DFT results

Calculations on HgSiSb₂ (space group R3m) (at a pressure of 1.5 GPa) with LDA yield a mean density of states in a window of roughly ±0.2 eV centred on E_F of 0.364 states/eV per atom.
Calculations on cubic Laves phase Ni₂La ((110)-plane biaxial strain: +1%, cell clamped out of plane) with PBE yield a mean density of states in a window of roughly ±0.2 eV centred on E_F of 0.600 states/eV per atom, a total energy per atom referenced to zero strain of 2.024 meV per atom and a mean in-plane stress (negative in compression) of 2.087 GPa.
With revPBE, we obtain for L12 Ga₃Sc (space group Pm3̄m) (lattice parameters set to ScAl₃ values) a mean density of states in a window of roughly ±0.2 eV centred on E_F of 0.463 states/eV per atom and a mean Fermi speed of 5.963 10⁵ m/s.
Calculations on Ru₂NbTi (space group P4/mmm) with revTPSS yield a mean density of states in a window of roughly ±0.2 eV centred on E_F of 0.828 states/eV per atom and a mean Fermi speed of 3.571 10⁵ m/s.
With PBE, we obtain for InSc₂ (space group P6₃/mmc) a mean density of states in a window of roughly ±0.2 eV centred on E_F of 1.355 states/eV per atom.
With WC, we obtain for SnNiAg₂ (space group F4̄3m) (uniaxial [001] strain of -1.5%, laterally clamped) a mean density of states in a window of roughly ±0.2 eV centred on E_F of 0.432 states/eV per atom, a mean Fermi speed of 7.734 10⁵ m/s, a total energy per atom referenced to zero strain of 1.261 meV per atom and an applied uniaxial stress (σ > 0 for tension) of -1.855 GPa.
With LDA, we obtain for Ag6ZnAl (space group P4/mmm) (on the lattice of Ag6ZnIn) (remark: doubtful: the k-mesh, or the interpolation on it, may be too coarse) a mean density of states in a window of roughly ±0.2 eV centred on E_F of 0.317 states/eV per atom.
Calculations on Co₃Ti₃Ge₂Si (space group P6̄2m) with LDA yield a mean density of states in a window of roughly ±0.2 eV centred on E_F of 0.866 states/eV per atom and a largest atomic spin magnetic moment of 0.000 μB.